TM run on KSbI4 [C2/m], -0.75% biaxial strain in the (100) plane finished: calculated energy band gap = 1.60 eV